Simulation summary

| Formula | Symmetry | System | Method | Cell volume per atom [A^3/atom] |
|---|---|---|---|---|
| B2NP | Cmm2, no. 35 | external pressure of 3 GPa | GFN1-xTB (tight binding) | 11.6 |
| Pt2NCl | P42, no. 77 | - | PET-OMat-S (machine-learned potential) | 21.3 |